Calculations on a vacant tellurium site (Va(Te)) in Li8N2Te (I41md, No. 109) with r2SCAN with HSE06 band edges yield a transition level ε(+2/+1) measured from the VBM of 0.95 eV, a transition level ε(+2/+1) measured down from the CBM of 2.44 eV, a transition level ε(+1/0) measured from the VBM of 1.62 eV, a donor ionization energy (+1/0) of 1.76 eV, an acceptor ionization energy (0/-1) of 2.70 eV and a transition level ε(0/-1) measured down from the CBM of 0.69 eV. Calculations on a vacant silver site (Va(Ag)) in TmAgSe2 (P212121, No. 19) with HSE (remark: 4f levels left out) yield an acceptor ionization energy (0/-1) of 0.03 eV and a transition level ε(0/-1) measured down from the CBM of 2.02 eV. Calculations on hydrogen at an interstitial site (H(i)) in Ca5(BO3)3F (Cm, No. 8) with r2SCAN with HSE06 band edges yield a transition level ε(+1/-1) measured from the VBM of 3.47 eV and a transition level ε(+1/-1) measured down from the CBM of 2.57 eV. With HSE, we obtain for interstitial oxygen (O(i)) in fergusonite LuNbO4 a transition level ε(+2/0) measured from the VBM of 0.68 eV, a transition level ε(+2/0) measured down from the CBM of 4.55 eV, a transition level ε(0/-2) measured from the VBM of 2.81 eV and a transition level ε(0/-2) measured down from the CBM of 2.41 eV. With DD-RSH-CAM, we obtain for antisite germanium on the zinc sublattice (Ge(Zn)) in ilmenite-type ZnGeO3 (remark: further charges may be stable) a transition level ε(+2/0) measured from the VBM of 4.73 eV and a transition level ε(+2/0) measured down from the CBM of 1.11 eV. Calculations on F on Te's site in Cd3ZnTe4 (I-42m) with r2SCAN+rVV10 with HSE06 band edges yield a transition level ε(+1/-1) measured from the VBM of 1.03 eV and a transition level ε(+1/-1) measured down from the CBM of 0.68 eV. Calculations on cadmium-site indium (In(Cd)) in ordered CdSn0.5Ge0.5P2 (I-4, No. 82) (site 2a: 0 0 0) with HSE (remark: further charges may be stable) yield a transition level ε(+1/0) measured from the VBM of 1.40 eV and a donor ionization energy (+1/0) of 0.00 eV. Calculations on rubidium-site strontium (Sr(Rb)) in Rb2Pd3Se4 (Fddd, No. 70) with HSE (remark: further charges may be stable) yield a transition level ε(+1/0) measured from the VBM of 1.52 eV and a donor ionization energy (+1/0) of 0.11 eV. With HSE, we obtain for oxygen-site chlorine (Cl(O)) in Li7TaO6 (R3, No. 146) (9b site (0.06, 0.35, 0.93)) a transition level ε(+1/0) measured from the VBM of 5.14 eV and a donor ionization energy (+1/0) of 0.95 eV. With r2SCAN with HSE06 band edges, we obtain for copper-site promethium (Pm(Cu)) in Cu2SiSeS2 (Imm2, No. 44) (remark: further charges may be stable; 4f levels left out) a transition level ε(+2/0) measured from the VBM of 1.06 eV and a transition level ε(+2/0) measured down from the CBM of 0.20 eV. With DD-RSH-CAM, we obtain for carbon-site copper (Cu(C)) in 4H-SiC (site 2a: 0 0 0.19) (remark: further charges may be stable) a transition level ε(+3/+2) measured from the VBM of 1.46 eV, a transition level ε(+3/+2) measured down from the CBM of 1.89 eV, a transition level ε(+2/+1) measured from the VBM of 1.51 eV, a transition level ε(+2/+1) measured down from the CBM of 1.85 eV, a transition level ε(+1/0) measured from the VBM of 2.00 eV and a donor ionization energy (+1/0) of 1.36 eV. Calculations on antisite arsenic on the chlorine sublattice (As(Cl)) in Ca3AsCl3 (Pm-3m, No. 221) with r2SCAN+rVV10 with HSE06 band edges yield a transition level ε(+1/0) measured from the VBM of 0.40 eV, a donor ionization energy (+1/0) of 2.33 eV, an acceptor ionization energy (0/-1) of 0.81 eV, a transition level ε(0/-1) measured down from the CBM of 1.91 eV, a transition level ε(-1/-2) measured from the VBM of 1.96 eV and a transition level ε(-1/-2) measured down from the CBM of 0.77 eV. With DD-RSH-CAM, we obtain for germanium-site sodium (Na(Ge)) in rhombohedral GeTe an acceptor ionization energy (0/-1) of 0.00 eV and a transition level ε(0/-1) measured down from the CBM of 0.56 eV. Calculations on F on O's site in Ba2Ca(BO3)2 (C2/m) (site 4i at 0.28 0 0.18) with r2SCAN with HSE06 band edges yield a transition level ε(+1/-1) measured from the VBM of 4.36 eV and a transition level ε(+1/-1) measured down from the CBM of 1.53 eV. Calculations on hafnium-site aluminum paired with hafnium-site barium (Al(Hf)–Ba(Hf)) in monoclinic HfO2 with PBE0 (remark: the host may rearrange around Al_Hf–Ba_Hf(-1)) yield a transition level ε(-1/-3) measured from the VBM of 2.69 eV. Calculations on gallium-site calcium paired with gallium-site zinc (Ca(Ga)–Zn(Ga)) in monoclinic Ga2O3 with PBE0 (remark: the host may rearrange around Ca_Ga–Zn_Ga(+1)) yield a transition level ε(+1/0) measured from the VBM of 0.90 eV.